Simulation summary

a free-standing (110) film of 6 cation layers cut from rutile (P42/mnm) TiO2 (2×1 cell, bare, doped with 2 Sm for Ti and 1 O vacancy per 38 Å² cell, dopants in the middle layers) was studied in one-shot HSE06 on r2SCAN+rVV10 orbitals and geometries (remark: not checked against measurements; one-shot gaps come out too wide in this compound; the k-mesh can miss a band edge; 4f levels left out), where its EA (higher-vacuum-level surface) equals 4.75 eV, its electron affinity (EA) on the lower-vacuum-level side equals 4.29 eV and its computed energy band gap (counting any surface states) equals 3.8 eV.